Mg2SiO4 in P-3m1 by r²SCAN -> ΔHf -3.01 eV/atom [lab value: Mg2SiO4 (Pnma): formation enthalpy -2174 kJ/mol (298 K)]
tetragonal Al2AsS4 in P4/nnc, #126 by r²SCAN -> ΔHf -0.88 eV/atom
triclinic V2Ti2CrO8 in P1, #1 by r2SCAN+U -> ΔHf -2.80 eV/atom
monoclinic LiSbP2O7 in C2, #5 by r²SCAN -> ΔHf -2.16 eV/atom